Computed values

Q: What does ωB97M-V with measured sublimation enthalpies and rev-vdW-DF2's formation energy of the solid give for the reaction 3 Mo(N(CH3)2)4(g) + 1/2 Si2Cl6(g) → Mo3Si(s) + 12 CH3NCH2(g) + 9/2 H2(g) + 3 HCl(g) (remark: this method missed its lab check)?
A: The ΔH_rxn(298 K) is 6.58 eV.

Task: estimate the ωB97M-V with measured sublimation enthalpies result for the reaction Ru(CH2CHCHCH2)(CO)3(g) + 4 O2(g) → Ru(s) + 4 CO2(g) + 3 CO(g) + 3 H2(g) (remark: this method missed its lab check).
Answer: ΔH_rxn(298 K) -15.71 eV

Q: What does ωB97M-V with measured sublimation enthalpies give for the reaction Rh(Me-amd)(CO)2(g) + 6 N2O(g) → Rh(s) + 4 CO2(g) + 2 HCN(g) + 7/2 H2(g) + 6 N2(g) (Me-amd: N,N'-dimethylacetamidinate) (remark: this method missed its lab check)?
A: The ΔH_rxn(298 K) is -16.70 eV.

Task: estimate the ωB97M-V with measured sublimation enthalpies result for the reaction 5 Zn(C2H5)2(g) + MoF5(g) → Mo(s) + 5 Zn(C2H5)F(g) + 5 C2H4(g) + 5/2 H2(g) (remark: this method missed its lab check).
Answer: ΔH_rxn(298 K) 0.78 eV